wurtzite AlN co-doped with Be (16.7% of cation sites) and Si (16.7% of cation sites), stress-free, one quasi-random Al32Be8Si8N48 cell | r²SCAN+rVV10 | mean bond distance of N to its bonded neighbours 1.836 Å